r2SCAN run on Ru(hcp)(0001) / a-TaN, about 5 Å, melt-quenched / Ru(hcp)(0001), mean of 3 small samples, listed from the bottom up, close-packed rows parallel (remark: this method missed its lab check; a learned potential made the glass) finished: rigid-separation work at the weakest cleavage plane = 4.41 J m⁻², relaxed separation work at the cut weakest under rigid separation = 2.04 J m⁻²
PBEsol ΔSCF on HSE06 geometries run on SiO2 on Si0.75Ge0.25(001) strained to Si, Si atom (bonded to 1 F at 1.58 Å and 3 O at 1.58 to 1.62 Å; bonded to the added F; 4.4 Å into the amorphous SiO2 from the interface) at an O vacancy with added F (charge 0; spin moment 1 μB; 3.8 Å into the amorphous SiO2 from the interface) in a stack (remark: atoms' shifts narrowly missed their lab check; one small model of the interface; the alloy is an ordered stand-in; the frozen core made Si's shifts 12% too large in test molecules) finished: Si 2p binding-energy shift excluding final-state screening, vs. the same atom with no defect = 0.23 eV, Si 2p chemical shift due to final-state effects, relative to the same atom in the defect-free system = 0.28 eV
r2SCAN+rVV10 run on SiO2(101) (α-cristobalite, single SiOH: 4.9 nm⁻²), O atom (in C2HO3Ru; bonded to H and Ru; accepting an H bond from O) of the adsorbed product of the step O-Ru(C5H5)(CO)2* + H2O → O-Ru(OH)(CO)2* + CpH (earlier: RuCpEt(CO)2 binds at O-H and loses Et as C2H6), adsorbed at a surface density of 0.61 × 10¹⁴ per cm² (remark: the product may have lower forms) finished: r(O-H) = 0.96 angstrom, r(O-Ru) = 2.04 angstrom, accepted H-bond length (H···acceptor, O donor) = 1.50 angstrom, height relative to the topmost heavy atom of the surface before adsorption = 1.4 angstrom
ωB97M-V//r2SCAN+rVV10 run on non-crystalline Ta2O5 with 4.7 surface OH groups per square nanometer, reaction O-H* + MoO2Cl2 → O-MoO2Cl* + HCl at a full inhibitor layer of butylphosphonic acid (bound by BuPO3H2 + OH* → PC4H10O3* + H2O; 4.7 per nm²), less one molecule per cell,, in-plane cell area 1.27 nm² (remark: not checked against measurements; one patch of a glass that a learned potential made; the reference layer relaxed to a lower form; the slab has a lower form) finished: saddle-point energy relative to the isolated reactants = 0.76 eV, activation barrier from the adsorbed state = 2.06 eV, shift of the transition-state energy by the inhibitor, inhibited less uninhibited surface, each at its best site = 1.88 eV, energy of the adsorbed products relative to the separated reactants = -0.22 eV, overall energy change of reaction from isolated reactants to isolated products = -0.02 eV
rev-vdW-DF2//r2SCAN+rVV10 run on clean molybdenum (110) surface, reaction Hf(NMe2)4 → C8H23HfN4* + H* (by C-H scission; Hf(NMe2)4 = tetrakis(dimethylamido)hafnium) at a full inhibitor layer of butanethiol (bound by BuSH → C4H9S* + ½ H2; 5.9 per nm²), in-plane cell area 1.54 nm² (remark: not checked against measurements; from a constrained structure, not a true saddle; the inhibitors move aside, over an unknown barrier) finished: saddle-point energy relative to the isolated reactants = 5.88 eV, activation barrier from the adsorbed state = 6.42 eV, shift of the transition-state energy by the inhibitor, inhibited less uninhibited surface, each at its best site = 8.70 eV
B2GP-PLYP-D3(BJ)//ωB97X-D3(BJ) run on gas-phase ion-pair formation e⁻ + Si(NH2)(OMe)2 → Si(NH2)(OMe)⁺ + OCH3⁻ + e⁻ (remark: not checked against measurements) finished: thermodynamic threshold energy at 0 K = 9.55 eV
HSE06 ΔSCF on r2SCAN+rVV10 geometries run on Cl-terminated Si(100)-(2×1) (one Cl per dimer atom), surface Si atom (bonded to Cl and 2 Si, and to O of the adsorbate; 1.9 Å below the adsorbate-free surface's top heavy atom) beside reacted EtCOOH (inserted into a surface Si-Si bond), adsorbed at a surface density of 0.85 × 10¹⁴ per cm² (remark: other products may be lower) finished: Si 2p3/2 binding energy (referenced to the vacuum level of the adsorbate-free surface, calibrated to one measured line) = 106.57 eV, Si 2p3/2 binding energy shift relative to the substrate peak = 1.50 eV
ωB97M-V/SMD//B3LYP-D4 run on wet-etch step in which aqueous OH⁻ breaks the Ge-O bond of the SiGe oxide model Ge(OH)3-OSi(OH)3, associative pathway, 3 additional explicit waters, etchant concentration 1 mol/L (remark: this method missed its lab check; the change with temperature is unreliable) finished: overall free-energy barrier ΔG‡ (80 °C, largest climb from the reactants or any earlier minimum) = 32.1 kJ/mol, log10 of the Eyring rate constant per bond (s⁻¹) at 80 °C and 1 M etchant = 8.1
scalar-relativistic PBE0 run on free pair of neutral helium and technetium atoms, lowest electronic state found, head-on collision, vs. center-of-mass energy (remark: not checked against measurements) finished: distance of closest approach at 1 eV = 1.743 angstrom, distance of closest approach at 3 eV = 1.381 angstrom, distance of closest approach at 10 eV = 1.108 angstrom, distance of closest approach at 30 eV = 0.874 angstrom, distance of closest approach at 100 eV = 0.630 angstrom, distance of closest approach at 300 eV = 0.442 angstrom
r2SCAN with HSE06 band edges run on ordered In0.125Al0.875N [No. 8], Co interstitial, ordered alloy, Δμ_Co = -0.07 eV relative to the elemental phase (remark: a lower state may be missing; not checked against measurements) finished: ΔEf(q = +2) with the Fermi energy at the VBM = 0.35 eV, ΔEf(q = +1) with the Fermi energy at the VBM = 1.96 eV, ΔEf(q = 0) with the Fermi energy at the VBM = 5.59 eV, ΔEf(q = -1) with the Fermi energy at the VBM = 9.79 eV, ΔEf(q = -2) with the Fermi energy at the VBM = 15.15 eV, defect formation energy with EF halfway between the VBM and CBM = 4.23 eV
PBEsol + Kubo-Greenwood run on titanium nitride [No. 225], random distribution of O on the N sublattice, 2.9 defects per 100 lattice sites, i.e. 6% of the N sublattice, static lattice, directionally averaged (remark: not checked against measurements) finished: ρ_res = 13.6 uOhm cm, residual electrical resistivity normalized by defect concentration = 4.7 μΩ cm per % of sites
transition-state theory on RPBE//r2SCAN+rVV10 run on clean w-ZnO(10-10), ligand transfer O* + Hacnac → O-H* + acnac* (acnac = 4-iminopent-2-en-2-olate), which hands acnac to a top Zn atom (originally bonded to 3 O), 1.34 nm² slab cell (remark: not checked against measurements) finished: log10 of the unimolecular rate constant in s⁻¹ at 150 °C, adsorbed state to transition state = 10.2, log10 of the unimolecular rate constant in s⁻¹ at 250 °C, adsorbed state to transition state = 10.7, log10 of the unimolecular rate constant in s⁻¹ at 350 °C, adsorbed state to transition state = 11.1
PBEsol run on anatase TiO2, (001) film at -2% biaxial strain, space group I41/amd, the ideal anatase cell's axes a ≤ b, single domain at 0 K and fixed strain (remark: the same calculation in r2SCAN+rVV10 missed its lab check) finished: average static permittivity ⟨εs⟩ = 37.9, out-of-plane static κ = 29.1, static dielectric constant along a = 42.3, total (electronic + ionic) dielectric constant along b = 42.3, c-axis static dielectric constant = 29.1
r2SCAN+rVV10 run on unsupported 6-cation-layer (001) slab cleaved from ferroelectric o-ZrO2 (Pca21), polar axis c, each side gains 1 HF for every 27 Å² cell, face names follow the film's polarization when cut (remark: not checked against measurements; the film left that phase as it relaxed, and what it became depends on the search; sensitive to the arrangement of H) finished: E_vac(P+ face) − E_vac(P− face) = -0.20 eV
r2SCAN+rVV10 run on layered hexagonal (held flat) GaN, clamped to the wurtzite phase's (0001) plane at +3% biaxial strain (remark: not checked against measurements) finished: cell length a = 3.272 angstrom, c lattice parameter = 4.775 angstrom
r2SCAN+rVV10 run on HfCl4 adsorbed on hydroxylated MgO(111), with 13.1 bridging OH per nm², coverage 1.09 × 10¹⁴ cm⁻², molecular state finished: shortest Hf(adsorbate)-O(surface) bond length = 2.21 angstrom, shortest O-H···Cl hydrogen bond length, from surface H to acceptor Cl = 2.05 angstrom, largest adsorption-induced change in Hf-Cl bond length = 0.217 angstrom